Relaxed structures from a DFT study of Ru substituting for Al at the Σ3 (112)[1-10] symmetric tilt grain boundary in L12 Al3Sc

They can include metastable forms and reference structures, such as a clean host or a free molecule. Learned potentials proposed many of the starting structures, and made any amorphous part.

A periodic cell (Al179RuSc60), relaxed in r2SCAN with the first 40 atoms held:
240
Lattice="11.5587 7.0782 0 -11.5587 7.0782 0 0 0 25.6101" pbc="T T T"
Sc 0 2.244 0.125
Sc 0 9.322 0.125
Al -7.167 4.613 0.354
Al -4.392 4.613 0.354
Al 4.392 4.613 0.354
Al 7.167 4.613 0.354
Al -1.486 4.699 0.416
Al 1.485 4.699 0.416
Al -1.486 11.777 0.416
Al 1.485 11.777 0.416
Sc -2.957 2.21 0.86
Sc 2.957 2.21 0.86
Al -5.78 9.195 0.866
Al 5.779 9.195 0.866
Sc -2.957 9.288 0.86
Sc 2.957 9.288 0.86
Al -10.169 7.025 1.826
Al -1.39 7.025 1.826
Al 1.39 7.025 1.826
Al 10.169 7.025 1.826
Al -7.186 6.944 1.862
Al -4.374 6.944 1.862
Al 4.373 6.943 1.862
Al 7.185 6.943 1.862
Al -5.78 4.835 23.697
Sc -2.883 4.805 23.654
Sc 2.883 4.805 23.654
Al 5.779 4.835 23.697
Sc -2.883 11.883 23.654
Sc 2.883 11.883 23.654
Al 0 4.733 23.753
Al 0 11.811 23.753
Al -9.997 7.127 24.718
Al -1.562 7.127 24.718
Al 1.562 7.127 24.718
Al 9.997 7.127 24.718
Al -7.208 7.172 24.718
Al -4.351 7.172 24.718
Al 4.351 7.172 24.718
Al 7.208 7.172 24.718
Al -2.9 4.566 2.747
Al 2.902 4.562 2.744
Al -2.9 11.641 2.745
Al 2.902 11.643 2.746
Sc -5.778 4.557 2.779
Sc 0 4.608 2.776
Sc 5.779 4.557 2.776
Sc 0.002 11.686 2.777
Al -1.421 2.21 3.413
Al 1.426 2.213 3.417
Al -1.426 9.29 3.417
Al 1.422 9.29 3.412
Al -7.222 9.272 3.475
Al -4.335 9.273 3.477
Al 4.336 9.27 3.472
Al 7.224 9.271 3.473
Al 5.78 6.947 4.356
Sc -8.673 6.957 4.364
Al -5.779 6.953 4.358
Sc -2.883 6.958 4.366
Al 0.001 6.968 4.353
Sc 2.884 6.951 4.355
Sc 8.676 6.953 4.356
Al 0.001 14.046 4.354
Al -7.224 4.599 5.232
Al -4.33 4.599 5.231
Al -1.441 4.607 5.224
Al 1.448 4.603 5.222
Al 4.333 4.591 5.23
Al 7.229 4.591 5.229
Al -1.445 11.682 5.224
Al 1.445 11.684 5.224
Al -2.881 2.234 5.987
Sc 0.001 2.237 5.978
Al 2.891 2.237 6.005
Sc -5.779 9.298 6.008
Al -2.889 9.314 6.006
Sc 0 9.316 5.978
Al 2.884 9.313 5.989
Sc 5.78 9.293 5.995
Al -10.131 6.936 6.868
Al -1.425 6.937 6.869
Al 1.446 6.941 6.869
Al 4.329 6.925 6.865
Al 7.231 6.925 6.865
Al 10.115 6.942 6.869
Al -7.24 6.951 6.875
Al -4.317 6.951 6.875
Al -5.777 4.556 7.745
Al 0.002 4.588 7.75
Al 5.781 4.565 7.745
Sc -2.892 4.584 7.765
Sc 2.898 4.578 7.771
Sc -2.894 11.657 7.772
Al 0.001 11.666 7.751
Sc 2.896 11.662 7.766
Al -1.443 2.214 8.476
Al 1.436 2.21 8.467
Al -1.432 9.288 8.469
Al 1.445 9.293 8.478
Al 4.334 9.264 8.464
Al 7.227 9.264 8.465
Al -7.16 9.311 8.582
Al -4.397 9.311 8.584
Sc -5.78 6.904 9.331
Sc 5.78 6.898 9.345
Al -8.675 6.922 9.37
Al -2.882 6.925 9.37
Sc 0.019 6.95 9.408
Al 2.914 6.912 9.384
Al 8.646 6.912 9.384
Sc -0.016 14.029 9.408
Al -1.488 4.667 10.373
Al 1.524 4.675 10.392
Al 1.489 11.743 10.371
Al -1.52 11.753 10.392
Al 4.448 4.457 10.5
Al 7.115 4.459 10.506
Al -7.205 4.655 10.514
Al -4.351 4.657 10.514
Sc -2.901 2.238 10.844
Sc 2.821 2.23 10.844
Sc -2.819 9.311 10.845
Sc 2.903 9.314 10.845
Al -0.02 2.329 10.944
Ru -5.781 9.125 10.915
Al 5.78 9.28 10.899
Al 0.021 9.404 10.944
Al 4.357 6.894 11.907
Al 7.201 6.892 11.906
Al -10.002 7.007 11.913
Al -1.553 7.007 11.912
Al 1.565 7.016 11.926
Al 9.992 7.015 11.925
Al -7.196 7.056 11.878
Al -4.36 7.058 11.878
Sc 0.001 4.827 12.932
Sc 0.003 11.905 12.932
Al -7.106 9.614 13.046
Al -4.453 9.613 13.044
Al 4.398 9.553 13.15
Al -1.5 2.378 13.217
Al 1.484 2.372 13.217
Al -1.479 9.449 13.216
Al 1.503 9.457 13.219
Al 7.162 9.554 13.15
Al -5.779 5.013 13.646
Sc -2.965 4.899 13.652
Sc 2.948 4.865 13.689
Al 5.78 4.997 13.708
Sc -2.95 11.942 13.684
Sc 2.967 11.976 13.653
Al -10.171 7.143 14.635
Al -1.384 7.143 14.633
Al 1.389 7.14 14.637
Al 10.17 7.141 14.636
Al 4.374 7.232 14.671
Al 7.187 7.233 14.67
Al -7.191 7.268 14.658
Al -4.365 7.268 14.656
Al -2.905 2.532 15.546
Al 2.911 2.514 15.53
Al -2.911 9.592 15.527
Al 2.905 9.609 15.547
Sc 0 2.478 15.579
Sc -5.779 9.63 15.574
Sc 0.001 9.555 15.579
Sc 5.78 9.625 15.577
Al -1.423 4.876 16.213
Al 1.424 4.869 16.222
Al -1.423 11.947 16.221
Al 1.426 11.954 16.213
Al -7.22 4.91 16.269
Al -4.34 4.912 16.267
Al 4.331 4.897 16.286
Al 7.228 4.896 16.285
Al 0.001 0.109 17.154
Sc -8.673 7.212 17.16
Al -5.779 7.219 17.154
Sc -2.886 7.214 17.157
Al -0.001 7.187 17.154
Sc 2.882 7.21 17.165
Al 5.779 7.214 17.16
Sc 8.675 7.211 17.164
Al -1.445 2.475 18.026
Al 1.448 2.474 18.025
Al -7.227 9.564 18.029
Al -4.334 9.564 18.03
Al -1.449 9.552 18.023
Al 1.445 9.552 18.026
Al 4.332 9.563 18.031
Al 7.224 9.563 18.033
Al -2.882 4.842 18.79
Sc 0 4.835 18.783
Al 2.882 4.841 18.796
Sc -5.78 4.857 18.803
Sc 5.779 4.857 18.809
Al -2.882 11.919 18.796
Sc 0 11.913 18.782
Al 2.881 11.92 18.789
Al -10.118 7.203 19.673
Al -7.232 7.218 19.663
Al -4.327 7.218 19.663
Al -1.441 7.204 19.672
Al 1.438 7.202 19.675
Al 4.328 7.218 19.665
Al 7.229 7.219 19.665
Al 10.119 7.204 19.674
Sc -2.894 2.481 20.57
Al 0 2.471 20.553
Sc 2.894 2.481 20.573
Al -0.001 9.548 20.552
Al -5.779 9.576 20.554
Sc -2.895 9.558 20.571
Sc 2.892 9.559 20.569
Al 5.778 9.579 20.559
Al -1.433 4.845 21.283
Al 1.43 4.844 21.285
Al -7.229 4.869 21.277
Al -4.328 4.87 21.274
Al 4.33 4.87 21.279
Al 7.229 4.87 21.277
Al -1.431 11.922 21.285
Al 1.432 11.923 21.283
Sc -5.779 7.215 22.14
Sc 5.779 7.215 22.142
Sc 0 0.104 22.21
Al -8.656 7.208 22.191
Al -2.903 7.208 22.19
Sc -0.001 7.182 22.21
Al 2.903 7.209 22.192
Al 8.656 7.209 22.19
Al -1.494 2.386 23.179
Al 1.493 2.386 23.18
Al -1.495 9.464 23.18
Al 1.493 9.464 23.18
Al -7.201 9.496 23.294
Al -4.361 9.497 23.29
Al 4.357 9.496 23.291
Al 7.198 9.498 23.291

A periodic cell (Al179RuSc60), relaxed in r2SCAN with the first 40 atoms held:
240
Lattice="11.5587 7.0782 0 -11.5587 7.0782 0 0 0 25.6101" pbc="T T T"
Sc 0 2.244 0.125
Sc 0 9.322 0.125
Al -7.167 4.613 0.354
Al -4.392 4.613 0.354
Al 4.392 4.613 0.354
Al 7.167 4.613 0.354
Al -1.486 4.699 0.416
Al 1.485 4.699 0.416
Al -1.486 11.777 0.416
Al 1.485 11.777 0.416
Sc -2.957 2.21 0.86
Sc 2.957 2.21 0.86
Al -5.78 9.195 0.866
Al 5.779 9.195 0.866
Sc -2.957 9.288 0.86
Sc 2.957 9.288 0.86
Al -10.169 7.025 1.826
Al -1.39 7.025 1.826
Al 1.39 7.025 1.826
Al 10.169 7.025 1.826
Al -7.186 6.944 1.862
Al -4.374 6.944 1.862
Al 4.373 6.943 1.862
Al 7.185 6.943 1.862
Al -5.78 4.835 23.697
Sc -2.883 4.805 23.654
Sc 2.883 4.805 23.654
Al 5.779 4.835 23.697
Sc -2.883 11.883 23.654
Sc 2.883 11.883 23.654
Al 0 4.733 23.753
Al 0 11.811 23.753
Al -9.997 7.127 24.718
Al -1.562 7.127 24.718
Al 1.562 7.127 24.718
Al 9.997 7.127 24.718
Al -7.208 7.172 24.718
Al -4.351 7.172 24.718
Al 4.351 7.172 24.718
Al 7.208 7.172 24.718
Al -2.901 4.572 2.745
Al 2.9 4.571 2.739
Al -2.898 11.649 2.739
Al 2.903 11.65 2.745
Sc -5.779 4.561 2.777
Sc -0.003 4.615 2.776
Sc 5.78 4.561 2.776
Sc 0.005 11.693 2.777
Al -1.424 2.219 3.408
Al 1.421 2.219 3.406
Al -1.42 9.296 3.405
Al 1.425 9.299 3.41
Al -7.223 9.276 3.465
Al -4.333 9.277 3.465
Al 4.337 9.278 3.468
Al 7.224 9.28 3.469
Al -0.001 6.981 4.348
Sc 2.882 6.966 4.35
Al 5.78 6.964 4.349
Sc 8.68 6.966 4.349
Al 0.004 14.059 4.349
Sc -8.671 6.966 4.361
Al -5.778 6.955 4.354
Sc -2.886 6.966 4.362
Al -7.221 4.611 5.233
Al -4.334 4.611 5.231
Al -1.45 4.619 5.222
Al 1.438 4.618 5.211
Al 4.331 4.607 5.212
Al 7.232 4.607 5.211
Al -1.435 11.696 5.213
Al 1.454 11.695 5.222
Al -2.884 2.252 5.985
Sc -0.006 2.252 5.976
Al 2.88 2.251 5.982
Sc -5.777 9.305 5.982
Al -2.876 9.327 5.981
Sc 0.008 9.33 5.976
Al 2.887 9.332 5.987
Sc 5.781 9.319 5.993
Al 4.331 6.959 6.837
Al 7.232 6.959 6.836
Al -7.227 6.948 6.872
Al -4.33 6.948 6.872
Al -10.113 6.962 6.871
Al -1.443 6.962 6.871
Al 1.436 6.965 6.859
Al 10.127 6.966 6.858
Al -0.01 4.612 7.742
Sc 2.88 4.607 7.724
Al 5.781 4.588 7.694
Sc -2.877 11.685 7.723
Al 0.013 11.691 7.742
Al -5.777 4.591 7.765
Sc -2.898 4.604 7.774
Sc 2.902 11.682 7.776
Al -1.438 2.24 8.485
Al 1.425 2.24 8.477
Al -7.234 9.305 8.459
Al -4.322 9.305 8.459
Al -1.422 9.317 8.478
Al 1.44 9.32 8.488
Al 4.338 9.285 8.471
Al 7.224 9.286 8.472
Sc 5.781 6.928 9.321
Al 2.89 6.943 9.355
Al 8.672 6.944 9.354
Al -8.655 6.958 9.394
Sc -5.779 6.964 9.362
Al -2.9 6.96 9.396
Sc -0.008 6.978 9.396
Sc 0.012 14.056 9.395
Al 4.295 4.644 10.21
Al 7.268 4.647 10.209
Al 1.445 4.681 10.311
Al -1.438 11.76 10.306
Al -1.512 4.684 10.396
Al 1.515 11.761 10.394
Al -7.192 4.654 10.512
Al -4.363 4.653 10.513
Sc -2.904 2.227 10.858
Sc 2.879 2.298 10.86
Sc 2.908 9.305 10.858
Al 5.78 9.259 10.91
Al -5.778 9.37 10.873
Sc -2.877 9.38 10.861
Al -0.004 2.335 10.955
Al 0.007 9.413 10.954
Al 4.38 6.861 11.949
Al 7.185 6.862 11.947
Al -10.015 7.026 11.915
Al -7.228 7.022 11.929
Al -4.33 7.021 11.928
Al -1.54 7.026 11.915
Al 1.568 7.005 11.909
Al 9.995 7.003 11.908
Ru 5.784 4.464 12.179
Sc 0.039 4.819 12.928
Sc -0.035 11.897 12.925
Al -1.48 2.369 13.22
Al 1.502 2.38 13.236
Al 1.485 9.448 13.221
Al -7.172 9.516 13.192
Al -4.385 9.515 13.193
Al -1.498 9.457 13.237
Al 4.403 9.541 13.165
Al 7.159 9.537 13.165
Sc -2.953 4.876 13.655
Sc 3.068 4.862 13.678
Al -5.78 4.977 13.661
Sc -3.068 11.941 13.677
Sc 2.954 11.955 13.656
Al -10.183 7.13 14.628
Al -1.373 7.129 14.628
Al 1.403 7.125 14.633
Al 10.159 7.125 14.631
Al -7.182 7.212 14.681
Al -4.375 7.211 14.681
Al 4.374 7.226 14.68
Al 7.187 7.225 14.68
Al -2.9 2.498 15.546
Al 2.902 9.577 15.547
Sc 0.008 2.464 15.588
Al 2.921 2.53 15.565
Sc -0.005 9.541 15.589
Sc -5.778 9.6 15.618
Al -2.918 9.609 15.567
Sc 5.78 9.593 15.59
Al -1.416 4.86 16.209
Al 1.43 4.863 16.213
Al -1.427 11.94 16.212
Al 1.417 11.939 16.208
Al -7.229 4.871 16.282
Al -4.328 4.873 16.281
Al 4.346 4.876 16.334
Al 7.215 4.876 16.333
Al -0.001 0.095 17.152
Sc -8.673 7.196 17.163
Al -5.778 7.197 17.172
Sc -2.884 7.196 17.162
Al 0.001 7.174 17.154
Sc 2.887 7.193 17.172
Al 5.78 7.2 17.182
Sc 8.673 7.194 17.17
Al -1.446 2.46 18.028
Al 1.445 2.462 18.035
Al -1.444 9.539 18.034
Al 1.445 9.537 18.03
Al 4.332 9.551 18.04
Al 7.226 9.552 18.041
Al -7.225 9.549 18.055
Al -4.333 9.548 18.057
Sc -5.779 4.849 18.808
Al -2.881 4.829 18.798
Sc -0.003 4.821 18.784
Al 2.881 4.824 18.798
Sc 5.779 4.849 18.841
Al -2.88 11.901 18.796
Sc 0.005 11.899 18.783
Al 2.882 11.909 18.798
Al -10.118 7.191 19.678
Al -7.233 7.205 19.672
Al -4.325 7.205 19.672
Al -1.439 7.192 19.677
Al 1.439 7.191 19.677
Al 4.325 7.212 19.678
Al 7.234 7.213 19.677
Al 10.121 7.192 19.675
Sc -2.892 2.473 20.576
Al 0 2.463 20.557
Sc 2.891 2.471 20.575
Sc -2.891 9.548 20.576
Al 0.001 9.541 20.557
Al -5.779 9.569 20.573
Sc 2.892 9.552 20.576
Al 5.779 9.572 20.564
Al -1.432 4.838 21.286
Al 1.429 4.835 21.288
Al -7.228 4.862 21.28
Al -4.329 4.863 21.279
Al 4.327 4.863 21.286
Al 7.233 4.862 21.285
Al -1.429 11.912 21.287
Al 1.433 11.917 21.285
Sc -5.778 7.209 22.147
Sc 5.78 7.212 22.147
Sc 0 0.099 22.214
Al -8.657 7.204 22.193
Al -2.901 7.204 22.192
Sc 0 7.177 22.215
Al 2.902 7.206 22.194
Al 8.656 7.206 22.194
Al -1.494 2.385 23.181
Al 1.492 2.385 23.181
Al -1.494 9.462 23.181
Al 1.494 9.462 23.183
Al -7.202 9.495 23.294
Al -4.358 9.496 23.292
Al 4.358 9.496 23.295
Al 7.199 9.497 23.296

A periodic cell (Al179RuSc60), relaxed in r2SCAN with the first 40 atoms held:
240
Lattice="11.5587 7.0782 0 -11.5587 7.0782 0 0 0 25.6101" pbc="T T T"
Sc 0 2.244 0.125
Sc 0 9.322 0.125
Al -7.167 4.613 0.354
Al -4.392 4.613 0.354
Al 4.392 4.613 0.354
Al 7.167 4.613 0.354
Al -1.486 4.699 0.416
Al 1.485 4.699 0.416
Al -1.486 11.777 0.416
Al 1.485 11.777 0.416
Sc -2.957 2.21 0.86
Sc 2.957 2.21 0.86
Al -5.78 9.195 0.866
Al 5.779 9.195 0.866
Sc -2.957 9.288 0.86
Sc 2.957 9.288 0.86
Al -10.169 7.025 1.826
Al -1.39 7.025 1.826
Al 1.39 7.025 1.826
Al 10.169 7.025 1.826
Al -7.186 6.944 1.862
Al -4.374 6.944 1.862
Al 4.373 6.943 1.862
Al 7.185 6.943 1.862
Al -5.78 4.835 23.697
Sc -2.883 4.805 23.654
Sc 2.883 4.805 23.654
Al 5.779 4.835 23.697
Sc -2.883 11.883 23.654
Sc 2.883 11.883 23.654
Al 0 4.733 23.753
Al 0 11.811 23.753
Al -9.997 7.127 24.718
Al -1.562 7.127 24.718
Al 1.562 7.127 24.718
Al 9.997 7.127 24.718
Al -7.208 7.172 24.718
Al -4.351 7.172 24.718
Al 4.351 7.172 24.718
Al 7.208 7.172 24.718
Al -2.901 4.57 2.749
Al 2.901 4.567 2.745
Al -2.901 11.647 2.748
Al 2.901 11.644 2.747
Sc -5.779 4.56 2.78
Sc 0 4.613 2.78
Sc 5.779 4.559 2.778
Sc 0 11.69 2.78
Al -1.426 2.216 3.414
Al 1.422 2.217 3.413
Al -1.426 9.294 3.415
Al 1.422 9.295 3.415
Al -7.223 9.274 3.474
Al -4.336 9.277 3.477
Al 4.336 9.273 3.474
Al 7.224 9.276 3.476
Sc -8.676 6.959 4.359
Al -5.78 6.954 4.36
Sc -2.886 6.964 4.369
Al -0.002 6.976 4.355
Sc 2.882 6.959 4.357
Al 5.778 6.953 4.357
Sc 8.674 6.959 4.364
Al -0.001 14.053 4.355
Al -7.222 4.603 5.236
Al -4.334 4.605 5.236
Al -1.448 4.616 5.228
Al 1.443 4.615 5.222
Al 4.335 4.603 5.231
Al 7.226 4.6 5.233
Al -1.446 11.691 5.231
Al 1.446 11.69 5.225
Al -2.883 2.248 5.992
Sc -0.004 2.249 5.978
Al 2.881 2.245 5.992
Sc -5.781 9.304 6.007
Al -2.885 9.326 6.002
Sc -0.001 9.325 5.983
Al 2.882 9.321 5.993
Sc 5.781 9.302 6.003
Al -7.235 6.946 6.871
Al -4.328 6.948 6.878
Al 4.328 6.941 6.863
Al 7.231 6.939 6.873
Al -10.12 6.955 6.87
Al -1.442 6.961 6.88
Al 1.44 6.958 6.871
Al 10.116 6.955 6.874
Al -5.781 4.579 7.762
Sc -2.9 4.607 7.785
Al -0.006 4.612 7.752
Sc 2.888 4.598 7.759
Al 5.768 4.57 7.754
Sc -2.905 11.674 7.79
Al -0.001 11.683 7.755
Sc 2.894 11.673 7.772
Al -1.438 2.234 8.478
Al 1.43 2.236 8.477
Al -7.227 9.297 8.493
Al -4.344 9.291 8.494
Al -1.431 9.311 8.492
Al 1.43 9.314 8.486
Al 4.334 9.28 8.475
Al 7.226 9.286 8.475
Al -8.654 6.944 9.389
Sc -5.781 6.944 9.353
Al 2.902 6.935 9.385
Sc 5.783 6.917 9.352
Al 8.665 6.947 9.395
Al -2.908 6.951 9.418
Sc 0.003 6.974 9.408
Sc 0.006 14.055 9.399
Al 4.342 4.62 10.443
Al -1.492 4.693 10.387
Al 1.488 4.685 10.368
Al -1.472 11.771 10.37
Al 1.494 11.758 10.373
Al -7.198 4.656 10.507
Al 7.193 4.644 10.605
Al -4.36 4.703 10.592
Sc -2.883 2.276 10.848
Sc 2.891 9.332 10.849
Al -0.007 2.339 10.947
Sc 2.863 2.264 10.856
Al 5.782 9.304 10.891
Sc -2.885 9.365 10.883
Al -5.76 9.324 10.951
Al -0.002 9.41 10.979
Al 4.366 6.939 11.926
Al -10.009 7.019 11.913
Al -7.229 7.006 11.904
Al -1.537 7.019 11.918
Al 1.564 7.017 11.915
Al 7.24 7.017 11.919
Al 10.027 7.03 11.904
Al -4.35 7.14 11.958
Sc 0.017 4.817 12.935
Sc 0.007 11.889 12.932
Al 4.409 9.555 13.149
Ru -4.385 9.684 13.13
Al -1.484 2.378 13.22
Al 1.481 2.362 13.223
Al -1.555 9.417 13.235
Al 1.51 9.444 13.224
Al -7.088 9.54 13.15
Al 7.168 9.56 13.151
Al 5.808 4.87 13.62
Al -5.764 5.024 13.639
Sc -2.958 11.931 13.598
Sc -2.953 4.889 13.656
Sc 2.961 4.852 13.669
Sc 2.963 11.953 13.662
Al -10.169 7.127 14.632
Al -1.368 7.127 14.639
Al 1.401 7.125 14.631
Al 10.175 7.129 14.624
Al -4.303 7.388 14.576
Al -7.183 7.232 14.665
Al 4.39 7.204 14.658
Al 7.184 7.199 14.656
Al -2.896 2.514 15.54
Al 2.908 2.507 15.54
Al -2.943 9.605 15.469
Al 2.916 9.59 15.546
Sc 0.005 2.466 15.584
Sc 0.012 9.537 15.575
Sc -5.789 9.612 15.588
Sc 5.791 9.608 15.571
Al -4.332 4.911 16.248
Al -1.419 4.865 16.207
Al 1.43 4.859 16.216
Al -1.436 11.92 16.201
Al 1.424 11.936 16.208
Al -7.222 4.884 16.269
Al 4.342 4.883 16.275
Al 7.235 4.881 16.274
Al 0.002 0.093 17.148
Al -5.766 7.209 17.131
Sc -2.88 7.207 17.145
Sc -8.672 7.193 17.159
Al 0.005 7.178 17.153
Sc 2.894 7.193 17.157
Al 5.788 7.204 17.159
Sc 8.679 7.197 17.16
Al -1.442 2.462 18.024
Al 1.448 2.458 18.028
Al -7.224 9.549 18.034
Al -1.445 9.541 18.01
Al 1.453 9.539 18.022
Al -4.324 9.555 18.02
Al 4.34 9.552 18.026
Al 7.232 9.558 18.025
Al -2.876 4.835 18.784
Sc 0.004 4.823 18.779
Al 2.886 4.83 18.792
Sc 5.785 4.85 18.8
Sc -5.772 4.856 18.79
Al -2.879 11.911 18.791
Sc 0.001 11.898 18.773
Al 2.885 11.907 18.788
Al -10.119 7.191 19.673
Al -7.228 7.208 19.659
Al -4.322 7.212 19.656
Al -1.435 7.196 19.667
Al 1.444 7.194 19.671
Al 4.333 7.21 19.661
Al 7.233 7.212 19.663
Al 10.122 7.193 19.671
Al 0.002 9.539 20.546
Sc -2.889 2.474 20.566
Al 0.002 2.462 20.553
Sc 2.896 2.472 20.569
Al -5.776 9.57 20.553
Sc -2.89 9.551 20.558
Sc 2.897 9.552 20.567
Al 5.783 9.572 20.55
Al -1.433 4.84 21.279
Al 1.433 4.838 21.282
Al -7.225 4.862 21.273
Al -4.325 4.866 21.269
Al 4.332 4.864 21.276
Al 7.233 4.863 21.274
Al -1.43 11.913 21.281
Al 1.432 11.914 21.281
Sc -5.777 7.211 22.137
Sc 5.781 7.212 22.14
Sc 0.001 0.099 22.21
Al -8.654 7.204 22.188
Al -2.901 7.204 22.183
Sc 0.002 7.178 22.21
Al 2.905 7.205 22.189
Al 8.657 7.205 22.188
Al -1.494 2.383 23.177
Al 1.496 2.383 23.178
Al -1.493 9.463 23.173
Al 1.493 9.463 23.176
Al -7.199 9.494 23.287
Al -4.358 9.496 23.281
Al 4.359 9.495 23.287
Al 7.2 9.497 23.287
